{"compound": "Au2HgAs2", "space_group": "Cmcm", "method": "r2SCAN+rVV10", "volume [Å³/atom]": 24.1}
{"compound": "Cr4 Fe1 Li1 S8", "space_group": "P-1", "method": "r2SCAN meta-GGA", "formation energy [eV/atom]": -1.00}